With EAM (force field), we obtain for Co<sub>2</sub>FeCu<sub>7</sub> (Pm) a K<sub>0</sub> of 137 GPa.